We ran r²SCAN+rVV10 on Mo(CO)6 adsorbed on a full inhibitor layer of bis(dimethylamino)dimethylsilane (bound by SiMe2(NMe2)2 → SiC6H17N2* + ½ H2; 2.0 per nm²), less one molecule per cell, on clean molybdenum (110) surface (1.54 nm² supercell) and found that its shortest distance from the molecule's O to the surface's Mo is 2.24 Å, its height of the precursor's Mo above the undisturbed layer's top heavy atom is 0.6 Å and its net Bader charge of the adsorbed molecule is -0.35 e.
When a Ga atom (neighbours O at 1.79, 1.83, 1.88 and 1.89 Å; nearest metal Ga at 3.08 Å; 4.19 Å from the defect) at interstitial H (charge 0; as H on metal; nearest metals Zn at 1.7 Å, Zn at 2.7 Å, Zn at 2.8 Å, Ga at 2.9 Å and Zn at 3.0 Å) in InGaZnO4 (amorphous) is calculated with LAK on r²SCAN geometries (remark: a learned potential made the glass; the isotropic part lacks core polarization; this form is never the stable one in HSE06), the isotropic ⁶⁹Ga hyperfine coupling is 12.7 MHz, the principal ⁶⁹Ga hyperfine value (smallest in size) is 8.5 MHz, the principal ⁶⁹Ga hyperfine value (middle in size) is 8.9 MHz and the principal ⁶⁹Ga hyperfine value (largest in size) is 20.6 MHz.
When a vacuum-separated ZrO2 (001) slab containing 6 cation layers and constructed from the monoclinic structure (space group P21/c) (adsorbate density 2 HF/27 Å² on each face) is calculated with r²SCAN+rVV10 (remark: not checked against measurements; sensitive to the arrangement of H), the magnitude of the difference between its faces' vacuum levels is 0.00 eV and the change in ionisation energy from the bare film (from the bulk band edge, mean of both faces) is -0.27 eV.
We ran CCSD(T)//ωB97X-D3(BJ) on gaseous RhMe(CO) (name: carbonyl(methyl)rhodium) (remark: not checked against measurements) and found that its vertical ionization energy is 7.99 eV, its adiabatic ionization energy is 7.91 eV, its vertical electron affinity is 0.41 eV, its adiabatic electron affinity is 1.44 eV and its anion vertical detachment energy is 2.33 eV.
When an adlayer of acac on Si-terminated MnP-type RhSi(011) (axes b < a < c) (1.58 nm² cell, acac: acetylacetonate) is calculated with rev-vdW-DF2 (remark: not checked against measurements), the mean formation energy per adsorbate (0.6 per nm², against CH4(g), H2O(g) and H2(g)) is 3.70 eV, the mean formation energy per adsorbate (1.3 per nm², against CH4(g), H2O(g) and H2(g)) is 3.69 eV, the mean formation energy per adsorbate (1.9 per nm², against CH4(g), H2O(g) and H2(g)) is 3.71 eV, the mean formation energy per adsorbate (2.5 per nm², against CH4(g), H2O(g) and H2(g)) is 3.69 eV and the mean formation energy per adsorbate (3.2 per nm², against CH4(g), H2O(g) and H2(g)) is 3.99 eV.
When the Σ5 (210)[001] symmetric tilt grain boundary in CsCl-type NiAl is calculated with LAK + Landauer transport (remark: the same calculation in r2SCAN missed its lab check on pure metals' clean boundaries), the specific resistance is 0.849 fΩ m², the mean electron reflection probability is 46.3 % and the Landauer conductance per area is 0.5450 ×10¹⁵ S/m².
We ran r²SCAN on wurtzite Al0.75Sc0.25N alloyed with Hf at 8.33% of the metal sites and C at 8.33% of the non-metal sites (no applied stress, one SQS realization with cell contents Al32Sc12Hf4C4N44) (remark: not checked against measurements) and found that its lattice constant a is 3.294 Å and its lattice constant c is 4.970 Å.
We ran r²SCAN+rVV10 on P21/c HfO2 with 6.25% of the cations replaced by Ca, charge-balanced by O vacancies at 3.12% site concentration (no applied stress, one SQS realization with cell contents Hf30Ca2O62) and found that its density is 9.623 g/cm³ and its effective polar phonon frequency is 340 cm-1.
When the gas-phase reaction Ti(OEt)4 + H2 → TiH(OEt)3 + EtOH is calculated with PBE0-D3(BJ), the magnitude of the transition state's imaginary frequency is 1104 cm-1, the H-H distance in the transition state (breaking bond) is 1.007 Å, the Ti-O distance in the transition state (breaking bond) is 2.044 Å, the O-H distance in the transition state (forming bond) is 1.238 Å and the Ti-H distance in the transition state (forming bond) is 1.936 Å.
When the aqueous equilibrium [Pt(H2O)4]²⁺ + C3H3N2⁻ ⇌ [Pt(C3H4N2)(OH)(H2O)2]⁺ + H2O (ligand, in any protonation state: pyrazole) is calculated with ωB97M-V/SMD//B3LYP-D4 with 12 explicit outer waters plus a DLPNO-CCSD(T) correction found without them (remark: the same calculation in ωB97M-V/SMD missed its lab check; the method's mean absolute error on like measurements is 2.3 log units), the log10 of the binding constant at 25 °C is 22.0.
When a surface Ti atom (bonded to 8 Si, and to N of the adsorbate; 0.1 Å above the adsorbate-free surface's top heavy atom; one of 2 alike) beside reacted SiH2(NHtBu)2 (split into C8H21N2Si (on Si and Ti) and H (on Si)) on bare C54-TiSi2(001) (coverage 0.64 per nm²) is calculated with RPBE ΔSCF on r²SCAN+rVV10 geometries (remark: its lab check passed, but had no case like this; the thin slab distorts; the surface is metastable, as it has a lower form; other products may be lower), the core-level Ti 2p3/2 binding-energy shift (relative to the substrate's own line) is 0.67 eV.
We ran HSE06 on r²SCAN geometries on a Ga atom (bonded to 5 O; 3.44 Å from the defect) at interstitial H (charge -1; as H on metal; nearest metals Zn at 1.6 Å, Zn at 1.7 Å, Ga at 2.8 Å, Zn at 3.3 Å and Ga at 3.3 Å) in a-In–Ga–Zn–O with cation ratio In:Ga:Zn = 2:1:2 (remark: such values missed their lab check; a learned potential made the glass; usually not the lowest form at this charge) and found that its quadrupole coupling C_Q of ⁷¹Ga is -16.2 MHz.
We ran ωB97M-V//ωB97X-D3(BJ) on gaseous FeCl(CO)⁺ (cation of: carbonylchloroiron) and found that its ground-state spin multiplicity is 5.
We ran RPBE//rev-vdW-DF2 on NO_ads on iridium (111) (remark: the same calculation in rev-vdW-DF2 missed its lab check on binding energies) and found that its harmonic free energy of adsorption at 10 Pa (200 °C) is -0.30 eV, its harmonic free energy of adsorption at 10 Pa (300 °C) is -0.05 eV and its harmonic free energy of adsorption at 10 Pa (400 °C) is 0.20 eV.
We ran HSE06 ΔSCF on r²SCAN+rVV10 geometries on a C atom (in C2F3O2; bonded to 3 F and C) of reacted CF3COOH (split into C2F3O2 (on Si) and H (on N)) on NH2/NH-terminated a-Si3N4 (4.3 NH2 nm⁻², 4.3 NH nm⁻²) (adsorbate coverage of 0.86 per nm²) (remark: not checked against measurements; one small patch, and a learned potential made the glass; the surface is metastable, as it has a lower form; other products may be lower; less sure, as electrons probably drifted into a level that the hole pulls down) and found that its core-level C 1s binding-energy shift (relative to C bonded to 3 F and C in gaseous CF3COOH) is -1.91 eV.
When the reaction O-H* + HfCl4 → O-HfCl3* + HCl at a full inhibitor layer of benzenethiol (bound by PhSH + OH* → C6H5S* + H2O; 4.2 per nm²) on amorphous HfO2 with 6.7 OH/nm² (A = 1.19 nm², P = 10 Pa) is calculated with transition-state theory on rev-vdW-DF2//r²SCAN+rVV10 (remark: not checked against measurements; from a constrained structure, not a true saddle; one patch of a glass that a learned potential made; other bonds change too; with estimated vibrations), the log10 of the net rate per site in s⁻¹, ignoring competing reactions (150 °C) is -19.0, the log10 of the net rate per site in s⁻¹, ignoring competing reactions (250 °C) is -15.6 and the log10 of the net rate per site in s⁻¹, ignoring competing reactions (350 °C) is -13.3.